We ran r2SCAN+rVV10 on a rutile TiO2 supercell (16 formula units) containing 1 oxygen vacancy and 2 Dy substituting for Ti (lowest arrangement found, stress-free, space group P1, the ideal rutile cell's axes a ≤ b) (remark: not checked against measurements; the rutile cell is partly reconstructed; the rutile cell can't hold a distortion that may lower it; undoped rutile TiO2 comes out much too soft; includes local shifts around the defects) and found that its mean Ti polar displacement ⟨ua⟩ is 0.050 Å, its mean Ti polar displacement ⟨ub⟩ is 0.042 Å and its avg. Ti polar shift ∥ c is 0.029 Å.